Computed values

Q: What does MACE-MPA-0 (machine-learned potential) give for YHf2Al4 [I4/mmm]?
A: The elastic tensor component C44 is 26.06 GPa, the Poisson's ratio (Hill) is 0.305, the polycrystalline longitudinal sound velocity is 4.856 km s⁻¹, the isotropic aggregate V_S is 2.571 km s⁻¹ and the Debye temperature (elastic) is 316.4 K.

Task: estimate the DFT-LDA result for CaAgPb₂ intermetallic [#129].
Answer: elastic tensor component C44 13.11 GPa, Poisson's ratio (Hill) 0.348, polycrystalline longitudinal sound velocity 2.872 km s⁻¹, isotropic aggregate V_S 1.385 km s⁻¹ and Debye temperature (elastic) 158.7 K

Q: What does DFT-LDA give for Ti [#225]?
A: The elastic tensor component C44 is 57.78 GPa, the Poisson's ratio (Hill) is 0.376, the polycrystalline longitudinal sound velocity is 5.815 km s⁻¹, the isotropic aggregate V_S is 2.595 km s⁻¹ and the Debye temperature (elastic) is 345.8 K.
As measured, Ti (P63/mmc) has a Poisson's ratio of 0.32 (298 K), a longitudinal speed of sound of 6260 m/s (293 K), a transverse speed of sound of 3182 m/s (293 K) and a Debye temperature of 425 K (calorimetric, low-temperature specific heat).

Q: What does PET-OMAD-S+D3(BJ) (machine-learned potential) give for In₆Se₅S [#156]?
A: The elastic tensor component C44 is 14.41 GPa and the Poisson's ratio (Hill) is 0.280.